Simulation summary

Q: What does DD-PBE0 on HSE06 geometries give for Mn on Ga's site next to a vacancy of Ga in wurtzite GaN (space group P63mc) (charge +2, spin 5/2, about Cs symmetry, nucleus: Ga with 4 N at 1.92 to 2.00 Å, 3.17 Å from the atom with the most spin, mean of 2 alike) (remark: a state with opposed spins is lower; the ground state is unsure; the isotropic part lacks core polarization)?
A: The ⁶⁹Ga isotropic hyperfine coupling is 12.9 MHz and the axial hyperfine coupling constant b of ⁶⁹Ga (with A∥ = a + 2b) is 0.85 MHz.

Task: estimate the DFT-HSE06 result for a Hf dopant on a Ga site neighboring a Mg dopant on a Ga site in β-Ga2O3 (charge +1, spin 1/2, on the Ga site with 6 O at a mean 2.00 Å and the Ga site with 6 O at a mean 2.00 Å, about C1 symmetry, nucleus: Ga with 6 O at 1.93 to 2.09 Å, 2.09 Å from the atom with the most spin) (remark: the isotropic part lacks core polarization).
Answer: ⁶⁹Ga isotropic hyperfine coupling -41.4 MHz and axial hyperfine coupling constant b of ⁶⁹Ga (with A∥ = a + 2b) -0.36 MHz